{"formula": "La4Ni3Zn", "sg": "Pmm2", "xc": "r2SCAN", "Drude plasma energy ħΩ_p [eV]": 3.21, "root mean square (RMS) electron velocity on the Fermi surface [×10⁵ m/s]": 3.29, "bulk resistivity × electron mean free path [×10⁻¹⁶ Ω m²]": 17.1, "lowest free-carrier plasma energy [eV]": 2.40, "largest intraband plasma frequency [eV]": 3.75, "ρ_0λ along the best axis [×10⁻¹⁶ Ω m²]": 12.7}
{"formula": "SrCaZnSb2", "sg": "Cmc21", "xc": "r2SCAN+rVV10", "average Sr Bader charge [e]": 1.43, "average Ca Bader charge [e]": 1.37, "average Zn Bader charge [e]": 0.17, "average Sb Bader charge [e]": -1.49}
{"formula": "nickel(II) bis(hydrogencyanamide)", "sg": "Pnnm", "xc": "r2SCAN", "electron band mass [m₀]": 3.30}
{"formula": "RbGaSnTe3", "sg": "Cmcm", "xc": "r2SCAN+rVV10", "average Rb Bader charge [e]": 0.79, "average Ga Bader charge [e]": 0.63, "average Sn Bader charge [e]": 0.75, "average Te Bader charge [e]": -0.72}
{"formula": "C12H9ClN2O4", "sg": "P-1", "xc": "r2SCAN+rVV10 shifted to the HSE06 gap", "calculated blueshift of the absorption onset from the bandgap [eV]": 0.13, "direct absorption edge (α = 10 μm⁻¹) [eV]": 2.99, "direct optical absorption coefficient α at λ = 589 nm [per μm]": 0.00, "theoretical maximum power conversion efficiency of a 0.5 μm thick solar cell from direct absorption [%]": 17.6}
{"formula": "Hg2CdO2(SO4)", "sg": "P-1", "xc": "r2SCAN", "per-atom electron population of the occupied Hg(5d) states": 9.7, "Hg 5d-band center vs. VBM (occupied states) [eV]": -5.31, "per-atom electron population of the occupied Cd(4d) states": 9.9, "Cd 4d-band center vs. VBM (occupied states) [eV]": -6.28, "per-atom electron population of the occupied S(3p) states": 1.2, "S 3p-band center vs. VBM (occupied states) [eV]": -6.38}
{"formula": "Na2ClF6", "sg": "P21/c", "xc": "r2SCAN", "calculated smallest direct gap [eV]": 1.25}
{"formula": "Zr3IrPd2", "sg": "Cmmm", "xc": "r2SCAN", "shear modulus G [GPa]": 26.2, "tensile modulus [GPa]": 74.6, "Poisson's ratio ν": 0.42, "density ρ [g/cc]": 10.2, "bulk modulus of elasticity [GPa]": 155, "universal anisotropy index A^U": 1.1}
{"formula": "CrPt5As", "sg": "P4/mmm", "xc": "r2SCAN", "density ρ [g/cc]": 16.6}
{"formula": "Sr3Cu2IrO9", "sg": "P-3m1", "xc": "r2SCAN", "DOS at the Fermi level [per eV per atom]": 0.17}
{"formula": "La2YAg2Al7", "sg": "R-3m", "xc": "r2SCAN", "second-order elastic constant C11 [GPa]": 143, "second-order elastic constant C12 [GPa]": 40.5, "second-order elastic constant C13 [GPa]": 52.7, "second-order elastic constant C33 [GPa]": 159, "second-order elastic constant C44 [GPa]": 52.5, "second-order elastic constant C14 [GPa]": -5.4}
{"formula": "CsMgCrF6", "sg": "P312", "xc": "r2SCAN+U", "valence-band separation E_v1 − E_v2 within the VBM spin channel [eV]": 0.00, "energy separation between the spin-up and spin-down valence-band maxima [eV]": 2.21}